First-principles data

* PdNiCl₆ in R3̄, No. 148: DFT-PBEsol (remark: not the ground state) volume per atom 19.6 Å^3/atom
* InAlBP₃ in Cm, No. 8, uniaxial [010] strain of +1.2%: DD-PBE0 computed direct gap E_g,dir 1.231 eV
* La₃LuNa₄O₄ in I4mm, No. 107: r2SCAN+D3(BJ) volume per atom 27.0 Å^3/atom
* MoNi₅ in Cmmm, No. 65: DFT-PBEsol formation energy from the elements -0.06 eV per atom
* W₃V in Cmcm, No. 63: DFT (r2SCAN) ρ(300 K) 5.0 μΩ·cm
* ScAlO₃ in R3c, No. 161: DFT (r2SCAN) ε(0) 14.9
* DyMn₂O₆ in P3̄1m, No. 162: TASK highest spin moment of any atom 5.049 μ_B
* NbTi₃Sb₂P₂ in P3m1, No. 156, uniaxial [0001] strain of +3%: DFT (r2SCAN) volume per atom 18.4 Å^3/atom